{"compound": "InGa2Sb3", "space_group": "P3m1", "system": "neutral Ga vacancy (site 2 of 2), 24-atom cell, from the pure elements", "method": "PBE", "remark": "doubtful", "formation energy [eV]": 1.96}
{"compound": "W2PtAl5", "space_group": "P4/mmm", "method": "PBEsol", "lattice constant a [Å]": 3.837, "lattice constant c [Å]": 8.168}
{"compound": "In6Se5S", "space_group": "Cm", "system": "nanosheet, 2-layer stack", "method": "PBE+D3(BJ)", "remark": "doubtful", "ionization energy [eV]": 5.74}
{"compound": "GaAlPSb", "space_group": "Cm", "system": "point defect Al_{Ga}^{0}, 36-atom supercell, -1.5% in-plane biaxial strain, (10-10)-oriented in the ordered crystal's frame, pure-element reservoirs", "method": "PBEsol+D3", "remark": "doubtful: it includes the strain energy of another functional's geometry", "formation energy [eV]": -0.04}
{"compound": "GaAlNAs", "space_group": "P3m1", "system": "(11-20) surface, 5.3 Å film", "method": "PET-OMat-S (machine-learned potential)", "surface energy [J/m2]": 0.30}
{"compound": "TaMoN2", "space_group": "P63/mmc", "system": "(11-20) surface, 5.8 Å film", "method": "rev-vdW-DF2", "work function [eV]": 4.14}
{"compound": "Ru2NiAl3", "space_group": "Cmmm", "system": "(100) surface, 6.2 Å film", "method": "PBEsol", "work function [eV]": 4.83}
{"compound": "Al2CS(11-20) slab", "space_group": "P3m1", "system": "6.9-Å-thick slab", "method": "r2SCAN", "calculated band gap [eV]": 1.88}
{"compound": "alpha-quartz BeF2", "space_group": "P3121", "system": "point defect Li_{Be}, Li doping level: 11.1%", "method": "PBE", "lattice constant c [Å]": 5.324, "mean distance from the doped site to its 4 nearest neighbours [Å]": 1.855, "change in volume per atom [%]": 8.461}
{"compound": "YNbO4", "space_group": "P2/c", "system": "neutral Nb vacancy, 24-atom cell", "method": "r2SCAN", "net spin moment of the cell [μB]": 5, "largest spin moment on one atom [μB]": 0.806}
{"compound": "InGaSc2N4", "space_group": "P3m1", "system": "point defect Se_{N} (next to 3 In and 1 Sc), 1/16 substitution", "method": "r2SCAN", "lattice constant a [Å]": 3.505, "lattice constant c [Å]": 10.98, "mean distance from the doped site to its 4 nearest neighbours [Å]": 2.554, "change in volume per atom [%]": 4.920}
{"compound": "Fe2Co3Ni3", "space_group": "P-4m2", "method": "PBEsol", "formation energy [eV/atom]": -0.04}
{"compound": "CdZnSn2O6", "space_group": "R3", "system": "point defect V_{Cd}^{0}, 40-atom supercell, elemental reference states", "method": "PBEsol", "formation energy [eV]": 5.71}
{"compound": "ZrWC", "space_group": "P3m1", "method": "PBE", "bulk modulus [GPa]": 219}
{"compound": "Mg4Zn2S3Te3", "space_group": "Cm", "method": "vdW-DF-C09", "volume [Å³/atom]": 26.4}
{"compound": "TaWS2Se2", "space_group": "P3m1", "system": "point defect Sb_{S} (next to 3 Ta), 1/8 substitution", "method": "LDA", "remark": "doubtful: the average over energy may be far from the value at the Fermi level itself, and can even change the other way", "density of states within about 0.4 eV of the Fermi level [states/eV per atom]": 0.362}
{"compound": "RuNiAl2", "space_group": "P4mm", "method": "PBE", "density of states within about 0.4 eV of the Fermi level [states/eV per atom]": 0.463}
{"compound": "Sr2Zr2Ir4Ga", "space_group": "C2/m", "method": "PBE", "density of states within about 0.4 eV of the Fermi level [states/eV per atom]": 0.598}
{"compound": "CdAl5", "space_group": "P2/m", "system": "(001) surface, 21.6 Å film", "method": "LDA", "work function [eV]": 4.22}
{"compound": "θ-Al2Cu", "system": "point defect Cu_{Al}^{0}, 24-atom cell, Al-rich growth conditions", "method": "PBE+D4", "remark": "doubtful: it includes the strain energy of another functional's geometry", "formation energy [eV]": 0.91}
{"compound": "FeB-type TiSi", "space_group": "Pnma", "method": "PBEsol", "volume [Å³/atom]": 14.5}
{"compound": "ordered Ta0.25Nb0.75", "space_group": "Fm-3m", "method": "PBE", "remark": "doubtful: it includes the strain energy of another functional's geometry", "energy of mixing from Nb and Ta in the Im-3m structure [meV/atom]": 0.964}
{"compound": "CuSnO2", "space_group": "P4mm", "system": "sheet, 1 layer", "method": "SevenNet-l3i5 (machine-learned potential)", "remark": "doubtful: it includes the strain energy of another functional's geometry", "formation energy [eV/atom]": -0.83}
{"compound": "InGa3TeSe3", "space_group": "P3m1", "method": "PET-OMat-S+D3(BJ) (machine-learned potential)", "bulk modulus [GPa]": 28}